DFT results

With EAM (force field), we obtain for NiCo5 [Cmmm] a bulk modulus of 177 GPa. Calculations on AuNiBa6 [P-31c] (in the unit cell of Ba6NiCu) with r²SCAN yield a bulk modulus of 13 GPa. With SOGGA, we obtain for AlRhIrMg [F-43m] a bulk modulus of 194 GPa. With PET-MAD-S 1.6 (machine-learned potential), we obtain for ZnCd4S5 [R3m] a bulk modulus of 61 GPa. Calculations on SnTeSe4 [C2/m] with PET-MAD-S 1.6+D3(BJ) (machine-learned potential) yield a bulk modulus of 31 GPa. With PBEsol, we obtain for LiSc2Mg2 [I4/mmm] (in the unit cell of Mg2Sc2Cu) a bulk modulus of 55 GPa. With MACE-MPA-0 (machine-learned potential), we obtain for YFeCd5 [P4/mmm] (remark: not the ground state) a bulk modulus of 53 GPa. With MACE-MPA-0 (machine-learned potential), we obtain for Sn2AuNi9 [P4/mmm] a bulk modulus of 168 GPa. With EAM (force field), we obtain for Co6Pt2FeNi [Amm2] a bulk modulus of 192 GPa. With AM05, we obtain for In4PSb3 [I-42m] a bulk modulus of 46 GPa. Calculations on ScMg4La3 [P4/mmm] with SevenNet-l3i5 (machine-learned potential) yield a bulk modulus of 38 GPa. Calculations on Zr2ScAs [Cmcm] with MACE-MPA-0 (machine-learned potential) yield a bulk modulus of 93 GPa.